Calculated properties

At the r2SCAN+rVV10 level, Ta3Co2Cu [P-3m1] shows a cell volume per atom of 14 Å³/atom.